First-principles data

[r2SCAN+rVV10] ScRh₆P₄ in P6̄: volumetric mass density = 8.56 g/cm3, energy relative to competing phases = 38 meV/atom, cohesive energy Ec = 5.81 eV atom⁻¹, total DOS at the Fermi energy = 0.41 per eV per atom
[DFT (r2SCAN)] SrLaZnRuO6 in Pc: volumetric mass density = 6.56 g/cm3, energy relative to competing phases = -12 meV/atom, cohesive energy Ec = 5.44 eV atom⁻¹
[DFT (r2SCAN)] Co₆InGa₅ in P3̄m1: volumetric mass density = 9.24 g/cm3, energy relative to competing phases = 65 meV/atom, cohesive energy Ec = 3.84 eV atom⁻¹, total DOS at the Fermi energy = 0.34 per eV per atom
[DFT (r2SCAN)] Hf₆In₂N in Fm3̄m: volumetric mass density = 12.45 g/cm3, energy relative to competing phases = 71 meV/atom, cohesive energy Ec = 5.85 eV atom⁻¹, total DOS at the Fermi energy = 0.99 per eV per atom
[DFT (r2SCAN)] Ruddlesden-Popper Sr₂MnO₄: volumetric mass density = 5.46 g/cm3, energy relative to competing phases = -8 meV/atom
[DFT (r2SCAN)] Cr₂Pt₂AlGe in P6̄m2: volumetric mass density = 11.04 g/cm3, energy relative to competing phases = -29 meV/atom, cohesive energy Ec = 4.87 eV atom⁻¹, total DOS at the Fermi energy = 0.33 per eV per atom
[DFT (r2SCAN)] Cu₃As in Pm3̄m: volumetric mass density = 8.66 g/cm3, energy relative to competing phases = 46 meV/atom, cohesive energy Ec = 3.60 eV atom⁻¹, total DOS at the Fermi energy = 0.28 per eV per atom; vs measured: Cu3As (hexagonal): density = 8 g/cm³
[DFT (r2SCAN)] LaHgSn₂ in P4/mmm: volumetric mass density = 8.86 g/cm3, energy relative to competing phases = 24 meV/atom, cohesive energy Ec = 3.28 eV atom⁻¹, total DOS at the Fermi energy = 0.57 per eV per atom